Calculations on Hf at the (10-12)[1-210] symmetric tilt grain boundary in hcp Ru (substituting for Ru 3.4 Å from the boundary plane, one solute atom per 0.69 nm²) with DFT (r2SCAN) (remark: this method missed its lab check) yield an E_seg relative to a substitutional site in bulk Ru (negative if bound) of -0.25 eV.